{"compound": "hexagonal C1 O4 Si1", "space_group": "P-6m2, No. 187", "method": "DFT-HSE06", "calculated smallest valence-to-conduction band gap at the same k-point [eV]": 7.409}
{"compound": "L12 PdCu3", "system": "(001) in-plane biaxial strain of -3%", "method": "DFT-PBE", "D(E) averaged from about 0.2 eV below to about 0.2 eV above E_F [states/eV per atom]": 0.341, "average Fermi velocity [10⁵ m/s]": 7.347}
{"compound": "orthorhombic Al4 N1 Sb3", "space_group": "Amm2, No. 38", "method": "DFT (LDA)", "volume per atom [A^3/atom]": 23}
{"compound": "tetragonal Ge1 In2 Lu1", "space_group": "P4/mmm, No. 123", "method": "PW91", "calculated band gap [eV]": 0.0}
{"compound": "tetragonal Ba1 Ca1 O6 Zr2", "space_group": "P4/mmm, No. 123", "method": "LAK", "volume per atom [A^3/atom]": 15}
{"compound": "tetragonal S10 Sb1 Ta3", "space_group": "P4mm, No. 99", "method": "DFT-r2SCAN", "D(E) averaged from about 0.4 eV below to about 0.4 eV above E_F [states/eV per atom]": 0.255}
{"compound": "monoclinic ordered In0.75Ga0.25N", "space_group": "Pm, No. 6", "system": "under +3.6% shear between [010] and [100]", "method": "CHGNet 0.3.0 (machine-learned potential)", "remark": "without LO-TO splitting", "ω_max(Γ) [cm-1]": 518}
{"compound": "GeSi2", "space_group": "C2/m", "system": "-1.5% biaxial strain in the (001) plane", "method": "PET-MAD-S 1.6 (machine-learned potential)", "volume per atom [A^3/atom]": 21}
{"compound": "trigonal Al2 C4 Ti3 W3", "space_group": "P-3m1, No. 164", "system": "(10-10) in-plane biaxial strain of -0.75%", "method": "optB88-vdW", "D(E) averaged from about 0.4 eV below to about 0.4 eV above E_F [states/eV per atom]": 0.353}
{"compound": "MgZnO2", "space_group": "Cm", "system": "Cm order with 56% unlike pairs", "method": "SevenNet-0 (machine-learned potential)", "volume per atom [A^3/atom]": 12}
{"compound": "tetragonal Co3 Fe1 Mn1 Ni3", "space_group": "P4mm, No. 99", "method": "DFT-PBEsol", "D(E) averaged from about 0.2 eV below to about 0.2 eV above E_F [states/eV per atom]": 1.223, "spin polarization P close to the Fermi level [%]": 0.12, "largest on-site spin moment [μ_B]": 2.635}
{"compound": "orthorhombic Hf1 O6 Si2", "space_group": "C222, No. 21", "system": "under +3.6% shear between [100] and [001]", "method": "DFT-PBE", "CBM effective mass [m_e]": 0.59}